Simulation summary

compound & space group & method & remark & energy of mixing from InGa3N4 and AlGa3N4 in the Cm structure [meV/atom] \\
\hline
AlInGa6N8 & Cm & GFN1-xTB (tight binding) & - & -12.74 \\
AlIn$_{2}$Ga$_{9}$N$_{12}$ (aluminum indium gallium nitride) & Cm & DFT (r2SCAN) & doubtful: it includes the strain energy of another functional's geometry & -7.409 \\